Calculated properties

crystal & space group & functional & result \\
\hline
Zr$_2$RuRh & P4/mmm & r²SCAN & absorptive part of the interband relative permittivity at 3 eV 16; absorptive part of the interband relative permittivity at 5 eV 13 \\
Rb2NaAsF6 & Fm-3m & HSE06 & calculated minimum direct band gap 6.08 eV; calculated band gap with SOC 5.96 eV \\
Pd5Pt4Ag & P4/mmm & r²SCAN & ρλ along the worst axis 14.1 ×10⁻¹⁶ Ω m²; spin polarization of the current 10 % \\
Ca$_2$Cu$_3$Ga$_5$ & Ibam & r²SCAN & absorptive part of the interband relative permittivity at 0.5 eV 83; absorptive part of the interband relative permittivity at 0.75 eV 38; absorptive part of the interband relative permittivity at 1 eV 24; absorptive part of the interband relative permittivity at 1.25 eV 20; absorptive part of the interband relative permittivity at 1.5 eV 20; absorptive part of the interband relative permittivity at 2 eV 18 \\
SrOsO3 & C2/m & r²SCAN & maximum local spin magnetic moment μ$_{spin}$ within a sphere 0.48 μB \\
SrFeOSe & Pnma & r²SCAN & calculated band gap 1.33 eV \\
CrPd$_{14}$Te & P4/mmm & r²SCAN & Cr 3d orbital occupancy per atom 4.8; Cr 3d-band center vs. E$_F$ (occupied states) -1.78 eV; Pd 4d orbital occupancy per atom 9.3; Pd 4d-band center vs. E$_F$ (occupied states) -2.57 eV; Te 5s orbital occupancy per atom 1.7; Te 5s-band center vs. E$_F$ (occupied states) -12.70 eV \\
C6H8N12Zn & P-1 & r²SCAN+rVV10 & volume 10.2 Å3/atom \\